## amorphous InGaZnO4, In atom (bonded to 6 O; 3.94 Å from the defect) at interstitial H (charge -1; as H on metal; nearest metals Ga at 1.6 Å, Zn at 1.8 Å, Zn at 2.9 Å, Ga at 3.1 Å and Zn at 3.5 Å)
r2SCAN results
remark: not checked against measurements; a learned potential made the glass; usually not the lowest form at this charge; includes a lasting rearrangement of the glass; without the cell's charged background, about 0.2 eV higher per unit of positive charge; with the core hole its sign may differ
initial-state ΔBE(In 1s) vs. the In mean in the defect-free film: -0.02 eV
defect-induced initial-state shift in the In 1s binding energy of the same atom: 0.00 eV